Calculated properties

monoclinic Co4MnW3P4 (space group Pm)
functional: GGA-PBE
average nearest-neighbor distance around W (CN = 15): 2.758 angstrom
average nearest-neighbor distance around Mn (CN = 15): 2.751 angstrom